- GaAl2P3 [Cc]: r2SCAN+D3(BJ) directionally averaged hole effective mass (harmonic mean) 0.322 m₀
- PtAl3 [P63/mmc]: DFT-r2SCAN (remark: doubtful: the cell is unstable against strain in DFT) elastic constant C11 75.41 GPa, elastic constant C12 242.7 GPa, elastic constant C13 75.72 GPa, elastic constant C33 307.5 GPa, elastic constant C44 47.02 GPa
- perovskite-type LaRh3B: CHGNet 0.3.0 (machine-learned potential) polycrystalline shear modulus in the Voigt-Reuss-Hill approximation 19.23 GPa, Hill-averaged Young's modulus 55.38 GPa, elastic constant C11 210.0 GPa, elastic constant C12 125.5 GPa, elastic constant C44 10.63 GPa, VRH Poisson's ratio 0.440
- C5H5NTe3 [No. 2], -1.2% biaxial strain in the (001) plane: rVV10 (remark: doubtful: the cell isn't fully relaxed) mean atomic volume 14.9 Å3/atom
- YPd2Zn3 [No. 191]: DFT-PBEsol frequency of the lowest Γ-point optical mode (negative values denote imaginary frequencies) 72.09 1/cm
- YPdCd [P-62m]: PET-MAD-S 1.6 (machine-learned potential) (remark: without LO-TO splitting) ω_max(Γ) 170 1/cm
- C20H10N4S2 [No. 2], at 2 GPa: rVV10 (remark: without LO-TO splitting) ω_max(Γ) 3166 1/cm
- Pt2Ge3 [No. 194], on the lattice of Pt2Si3: DFT-r2SCAN nearest-neighbor distance averaged over all atoms 2.463 Å, mean first-shell distance ⟨R⟩ for the Ge site 2.515 Å
- W3Ag2Ni [P4/mmm]: DFT-HSE06 elastic constant C33 298.3 GPa, elastic constant C44 111.5 GPa, VRH Poisson's ratio 0.360, polycrystalline P-wave velocity 4.564 km s⁻¹, S-wave velocity of the polycrystalline material 2.136 km s⁻¹, ΘD (elastic) 289.6 K
- Ta2Pd [I4/mcm]: PET-OMat-S (machine-learned potential) mean atomic volume 17.5 Å3/atom
- MoNi4Cu [No. 97]: DFT-r2SCAN average DOS within approximately ±0.2 eV of the Fermi level 0.942 states/eV per atom
- CsCl-type VRu, started as P4/mmm: DFT-r2SCAN elastic constant C44 103.4 GPa, E − E(CsCl-type) 0.00 meV atom⁻¹, VRH Poisson's ratio 0.356, polycrystalline P-wave velocity 6.415 km s⁻¹, S-wave velocity of the polycrystalline material 3.032 km s⁻¹, ΘD (elastic) 428.0 K